Calculated properties

We ran LAK on r2SCAN geometries on a Ga atom (bonded to 4 O; to 5 O without the defect; 3.66 Å from the defect) at an O vacancy (charge +2; the missing O was bonded to 1 In and 2 Zn; nearest metals Zn at 1.9 Å, Zn at 2.3 Å, In at 2.4 Å, Zn at 3.3 Å and In at 3.3 Å) in a-InGaZnO4 cooled at a rate of 270 × 10¹² K/s (remark: such values missed their lab check; a learned potential made the glass) and found that its ⁷¹Ga quadrupole coupling constant (C_Q) is 28.2 MHz.